Within r²SCAN, Be2 Mg1 S5 Zn2 (R3m) is found to have an effective mass of electrons of 0.43 m₀.
Au1 Pt1 Ru1 V1 (Pmmm) (-3% equibiaxial strain in (100)) was studied in GGA-PBEsol, where its computed Eg equals 0.00 eV.
Within GW (G₀W₀@HSE06), Tl3VO4 (Imm2) (+0.75% uniaxial strain along [100]) is found to have a computed lowest direct band-gap energy E_dir of 4.243 eV.
Ga2 Se1 Te2 (Imm2) (+1% equibiaxial strain in (001)) was studied in MACE-MPA-0 (machine-learned potential), where its volume equals 31.0 A^3/atom.
Within MACE-MPA-0 (machine-learned potential), In1 Ir1 Zn1 Zr1 (F-43m) (remark: without LO-TO splitting) is found to have an ω_max(Γ) of 184 1/cm.
Within RPA@PBEsol, Rh1 Ti2 (Fd-3m) (remark: doubtful: it includes the strain energy of another functional's geometry) is found to have a ΔEf of 0.06 eV atom⁻¹.
Bi3 O2 S3 (I4/mmm) ((001) biaxial strain, ε∥ = +2.4%, ε⊥ = 0) was studied in TASK, where its computed Eg equals 1.02 eV.
Within optB88-vdW, Ba1 Br3 Cs1 (R-3c) (remark: doubtful: it includes the strain energy of another functional's geometry) is found to have a ΔEf of -2.35 eV atom⁻¹.
Within HLE17, TiVS2Te2 (P-6m2) is found to have a computed Eg of 0.00 eV.
Within HISS+SOC, Cu2HgSiSe4 (I-42m) (-4.5% biaxial strain in the (001) plane, other dimensions held) is found to have a computed lowest direct band-gap energy E_dir of 1.876 eV, a strain energy of 48.45 meV per atom and a mean in-plane stress (negative in compression) of -8.551 GPa.
Within GGA-PBEsol, O6 Sn1 Sr2 Zr1 (C2/m) is found to have a volume of 13.5 A^3/atom.
Ba1 O3 Zn2 (Immm) was studied in rigid-ion Morse (force field) (remark: doubtful: it relaxed to a cell whose proportions differ from the given one's by over 8%), where its compression modulus equals 122 GPa.